Simulation summary

MACE-MPA-0 (machine-learned potential) run on CaCo2Ge2 in I4/mmm, in the BaCo2Ge2 lattice (remark: without LO-TO splitting) finished: maximum zone-center phonon frequency (no LO-TO splitting) = 239 1/cm
HSE run on CsKAuAs in Ama2, in the RbKAuAs lattice (remark: without LO-TO splitting) finished: maximum zone-center phonon frequency (no LO-TO splitting) = 215 1/cm